DFT results

With DFT-PBEsol, we obtain for the (100) monoclinic Pd5Au2O8 surface in No. 14 an E_vac − E_F of 5.9 eV.
With DFT-r2SCAN, we obtain for a (10-10)-oriented surface of hexagonal indium(III) nitride (InN) in No. 186 an E_vac − E_F of 4.4 eV.
With DFT-r2SCAN, we obtain for the (001) surface of Pd2Cu11Zn7 in P4/mmm (another cut) an E_vac − E_F of 4.2 eV.
With DFT-PBEsol, we obtain for the (111) cubic In8AsO8 surface in No. 225 an E_vac − E_F of 4.9 eV.
Calculations on the (11-2) monoclinic MnFe3Ga surface in No. 11 with DFT-r2SCAN yield an E_vac − E_F of 3.8 eV.
Calculations on the (110) surface of La2MgBi in Fm-3m with DFT-r2SCAN yield an E_vac − E_F of 3.2 eV.
Calculations on the (101) orthorhombic MoTcB4 surface in No. 59 with DFT-r2SCAN yield an E_vac − E_F of 4.3 eV.
With r2SCAN+rVV10, we obtain for the (10-13) trigonal LuMg2S3 surface in No. 164 an E_vac − E_F of 3.1 eV.
With DFT-r2SCAN, we obtain for the (110) L12 lanthanum tristannide surface an E_vac − E_F of 3.9 eV.
With DFT-r2SCAN, we obtain for the (201) tetragonal Re2BeB2 surface in No. 127 an E_vac − E_F of 5.2 eV.
With DFT-r2SCAN, we obtain for the (01-18) surface of SrSn2Bi2 in R-3m an E_vac − E_F of 3.9 eV.
Calculations on the (100) cubic Pb4Bi3 surface in No. 220 with r2SCAN+rVV10 yield an E_vac − E_F of 3.9 eV.
With DFT-r2SCAN, we obtain for the (11-1) monoclinic Ca2Pd2Sn surface in No. 15 an E_vac − E_F of 3.3 eV.
With r2SCAN+rVV10, we obtain for the (11-20) trigonal Zn3SbTe2 surface in No. 156 an E_vac − E_F of 4.7 eV.
Calculations on the (110) surface of orthorhombic CoTe2 in Pnnm with DFT-r2SCAN yield an E_vac − E_F of 5.1 eV.
Calculations on the (10-17) rhombohedral AgTe3 surface in No. 166 with r2SCAN+rVV10 yield an E_vac − E_F of 4.7 eV.
Calculations on the (001) tetragonal CaHfSb surface in No. 129 with DFT-r2SCAN yield an E_vac − E_F of 2.3 eV.
With r2SCAN+rVV10, we obtain for the (110) orthorhombic Tl2PtSe2 surface in No. 55 an E_vac − E_F of 3.5 eV.
With r2SCAN+rVV10, we obtain for the (100) orthorhombic Li4CuAgSb2 surface in No. 51 an E_vac − E_F of 2.2 eV.
With DFT (LDA), we obtain for the (10-12) surface of ErMg2Hg3 in P-3m1 an E_vac − E_F of 4.1 eV.
Calculations on the (10-10) trigonal Ca9In3O2 surface in No. 164 with DFT-r2SCAN yield an E_vac − E_F of 2.8 eV.
With DFT-r2SCAN, we obtain for the (210) cubic SrVO3 surface in No. 221 an E_vac − E_F of 3.3 eV.
Calculations on the (111) tetragonal Zr2N surface in No. 136 with DFT-r2SCAN yield an E_vac − E_F of 3.9 eV.
With DFT-r2SCAN, we obtain for the (01-15) rhombohedral Hf2Zr2CN3 surface in No. 166 an E_vac − E_F of 3.1 eV.